Calculated properties

Task: estimate the GGA-PBE result for MgPbSSe [R3m] (remark: without LO-TO splitting).
Answer: highest-frequency Γ mode without LO–TO splitting 223 cm-1

Task: estimate the BLYP result for ordered CdS0.5Se0.5 [#115] ((001) in-plane biaxial strain of +4.5%).
Answer: calculated VBM–CBM gap 0.6 eV

Q: What does MACE-MPA-0 (machine-learned potential) give for In2Ga3AlN6 [#8]?
A: The shear modulus (VRH average) is 76.66 GPa and the E_VRH is 195.7 GPa.

Task: estimate the GGA-PBEsol result for MoRu2Al [#225] (P = 3 GPa).
Answer: volume per atom 14 Å³/atom